Computed values

Q: What does r²SCAN molecular dynamics give for the recoil ejection of TiCl3 from the surface of TiN(100) after 5.6 per nm² N-to-3 Cl replacements on the bare surface (kick along the outward normal to the group TiCl3 as a whole, which has 2 Ti-Cl bonds to the surface and whose Ti lies 1.39 Å below the highest atom, 0.71 nm² cell at 0 K, one trajectory after a recoil of 0.7788 eV, the departing fragment being the kicked atoms with any ligands that hung on them, less any that have broken away) (remark: may be off, as the trajectory didn't conserve energy well)?
A: The greatest force pulling the departing fragment back is 1.57 eV/Å and the upward displacement of the departing fragment at the peak retarding force is 0.36 Å.

Task: estimate the r²SCAN molecular dynamics result for the recoil ejection of AlF from the surface of AlN(0001) with 75% of a monolayer of F, counted per top Al atom (kick along the outward normal to the group AlF as a whole with ligands that it shared with its neighbours, which has 3 Al-N, 1 Al-F and 1 F-Al bonds to the surface and whose Al lies 1.69 Å below the highest atom, 1.00 nm² cell at 0 K, one trajectory after a recoil of 13.12 eV, the departing fragment being the kicked atoms with any ligands that hung on them, less any that have broken away).
Answer: greatest force pulling the departing fragment back 7.24 eV/Å and upward displacement of the departing fragment at the peak retarding force 0.89 Å